Within r2SCAN+rVV10, monoclinic CuIn₂N₅Si₂ (P2₁) is found to have a volume of 11.6 Å³/atom. rhombohedral O₂ScSn (R-3m) was studied in r²SCAN, where its bulk modulus equals 128 GPa. monoclinic CaO₅Sc₂Sr (P2₁/c) was studied in r²SCAN, where its density equals 4.20 g/cm³, its energy above competing phases equals 36 meV/atom and its cohesive energy equals 6.42 eV/atom. triclinic NbS₃V (P-1) was studied in r2SCAN+rVV10, where its energy of formation equals -1.27 eV/atom.